Sn2GeSeTe2 (space group P-3m1) (-1.5% biaxial strain in the (10-10) plane, other dimensions held) was studied in PET-MAD-S 1.6 (machine-learned potential), where its ΔE vs. the undeformed cell equals 4.183 meV per atom and its avg. in-plane stress (+ = tension) equals -1.627 GPa.
Within WC, PTO (PbTiO3) (space group P4mm, tetragonal) (biaxial ε∥ = +3.6%, (100) plane) is found to have a ΔE vs. the undeformed cell of 16.70 meV per atom and an avg. in-plane stress (+ = tension) of 5.464 GPa.
B4 N3 P1 (space group Pmm2, orthorhombic) (uniaxial strain ∥ [010]: +3.6%) was studied in PET-MAD-S 1.6 (machine-learned potential), where its ΔE vs. the undeformed cell equals 16.29 meV per atom and its σ_uniaxial (tensile > 0) equals 19.31 GPa.
Al1 O6 Sc3 (space group R3, rhombohedral) (+3% [0001] uniaxial strain, lateral dimensions fixed) was studied in GGA-PBE, where its ΔE vs. the undeformed cell equals 7.563 meV per atom and its σ_uniaxial (tensile > 0) equals 7.548 GPa.
Within PBE+D3(BJ), AlBNAs (space group P-6m2) (+1% uniaxial strain along [11-20]) is found to have a ΔE vs. the undeformed cell of 1.562 meV per atom and a σ_uniaxial (tensile > 0) of 3.510 GPa.
vanadium monoboride (VB) (space group Fm-3m, cubic) (-2.25% [110] uniaxial strain, lateral dimensions fixed) was studied in PET-OMat-S (machine-learned potential), where its ΔE vs. the undeformed cell equals 6.409 meV per atom and its σ_uniaxial (tensile > 0) equals -9.654 GPa.
Within SevenNet-l3i5 (machine-learned potential), Ge1 Pt4 Si3 (space group Pmn2_1, orthorhombic) (+3.6% (010) biaxial strain, out-of-plane dimension fixed) is found to have a ΔE vs. the undeformed cell of 33.03 meV per atom and an avg. in-plane stress (+ = tension) of 8.515 GPa.
vanadium(II) chloride (VCl2) (space group C2/m, monoclinic) (biaxial ε∥ = -2%, (001) plane) was studied in PET-OMat-S+D3(BJ) (machine-learned potential) (remark: doubtful: it relaxed to a cell whose proportions differ from the given one's by over 8%), where its ΔE vs. the undeformed cell equals 4.389 meV per atom and its avg. in-plane stress (+ = tension) equals -1.861 GPa.